| Formula | Space group | Case | Theory | Remark | Result |
|---|---|---|---|---|---|
| amorphous Al2O3 with 7.2 OH per nm² | - | reaction O-H* + Ru(EtCp)(NC4H4) → O-Ru(NC4H4)* + EtCpH (Ru(EtCp)(NC4H4) = (ethylcyclopentadienyl)(pyrrolyl)ruthenium), 1.11 nm² cell | rev-vdW-DF2//r2SCAN+rVV10 | r2SCAN+rVV10 missed its lab check on barriers; a lower path may exist; one patch of a glass that a learned potential made; the slab has a lower form | energy barrier with respect to the adsorbed state 2.59 eV; E_TS relative to the separated reactants 0.76 eV |
| gas-phase reaction BiCl3 → BiCl2 + Cl | - | - | a collision-limit estimate on r2SCAN-D4//PBE0-D3(BJ) | not checked against measurements | log10 of an upper bound on the high-pressure rate constant in s⁻¹ at 200 °C -16.6; log10 of an upper bound on the high-pressure rate constant in s⁻¹ at 300 °C -10.8; log10 of an upper bound on the high-pressure rate constant in s⁻¹ at 400 °C -6.7 |
| clean (0001) facet of Ru | - | Hf(NO3)4 adsorbed on a full inhibitor layer of butanethiol (bound by BuSH → C4H9S* + ½ H2; 5.7 per nm²), 1.57 nm² cell | transition-state theory on r2SCAN+rVV10 | not checked against measurements; the adsorbed precursor is ionized, so this holds only at about one per cell; with estimated vibrations | Arrhenius parameter E_a of molecular desorption at 250 °C 0.66 eV; log10 of the frequency factor for molecular desorption in s⁻¹ at 250 °C 17.7; log10 of the first-order rate constant for molecular desorption in s⁻¹ at 150 °C 9.7; log10 of the first-order rate constant for molecular desorption in s⁻¹ at 250 °C 11.3; log10 of the first-order rate constant for molecular desorption in s⁻¹ at 350 °C 12.3 |
| gas-phase ligand exchange between MoO2Br2 and SiH2Cl2 to form MoH(O)2Br and SiHBrCl2 | - | - | r2SCAN-D4//ωB97X-D3(BJ) | not checked against measurements | ΔH‡(298 K) relative to separated reactants on the singlet surface 100.6 kJ mol⁻¹ |
| acid hydrolysis of the Si–O bond in the low-k organosilicate cluster model Si(CH3)2(OH)-OSiH3 by aqueous H3O⁺ | - | 3 further explicit waters, etchant at 1 mol/L, an alternative to the lowest path found, direct path with no adduct | LC-ωPBE-D3(BJ)/SMD//B3LYP-D4 | this method missed its lab check; probably too high, as the hydronium must stay beside the bond | effective activation Gibbs energy at 25 °C (maximum rise above the lowest preceding minimum, reactants included) 105.3 kJ mol⁻¹ |
| NiSi | No. 62 | Si_{i} center | RPBE + transition-state theory with r2SCAN vibrations | the same calculation in r2SCAN missed its lab check on diffusion in compounds; its lowest form is Si on Ni's site plus Ni interstitial | lg D of the migrating defect in the [010] direction (b axis), D in cm² s⁻¹, 300 °C -11.0 |
| AlH2Br* on Al-terminated Al3Ta(110) | - | - | optB88-vdW//rev-vdW-DF2 | the same calculation in rev-vdW-DF2 missed its lab check | adsorption energy E_ads (negative = bound) -2.12 eV; formation energy relative to Al(s), HBr(g) and H2(g) -2.50 eV |
| amorphous InGaZnO4 of low density (5.53 g/cm³) | - | O atom (bonded to 3 Ga; 2.76 Å from the defect) at an O vacancy holding one H (charge -1; as H on metal; the missing O was bonded to 1 In and 2 Ga; nearest metals Ga at 1.6 Å, In at 2.3 Å, Ga at 2.6 Å, Zn at 3.5 Å and Ga at 3.5 Å) | LAK on r2SCAN geometries | such values missed their lab check; a learned potential made the glass; metals trap two of the electrons, and in HSE06 such forms are almost never as stable as charge +1; includes a lasting rearrangement of the glass | oxygen-17 quadrupolar coupling C_Q 5.03 MHz |